First-principles data

Crystal  Symmetry  System  Functional  Formation energy [eV]
Zr2RuGa8  P4/mmm, no. 123  neutral Ru vacancy (V_Ru), 44-atom supercell, elemental reference states  DFT (r2SCAN)  1.4